amorphous InGaZnO4, O atom (neighbours Ga at 1.85 Å (which has 4 O), Zn at 2.05 Å (4 O), Zn at 2.13 Å (5 O), In at 2.15 Å (5 O); 3.01 Å from the defect) at an O vacancy (charge 0; the missing O was bonded to 1 In, 1 Ga and 1 Zn; nearest metals Ga at 1.8 Å, In at 2.1 Å, Zn at 2.4 Å, Ga at 2.8 Å and Ga at 3.2 Å), 1 eV broadening, energy scale calibrated to ZnO's measured peak
functional: LAK with a full core hole on r²SCAN geometries
remark: not checked against measurements; a learned potential made the glass; it may ionize in a larger cell
cross section at the 1st of 5 maxima in the O K-edge NEXAFS spectrum: 1.12 Mb
maximum cross-section σ_max of O K-edge absorption peak 2 of 5: 1.06 Mb
O K-edge XANES peak cross-section (peak 3 of 5): 0.70 Mb
photoabsorption cross-section σ at O K-edge peak 4 of 5: 0.56 Mb
photoabsorption cross-section σ at O K-edge peak 5 of 5: 0.45 Mb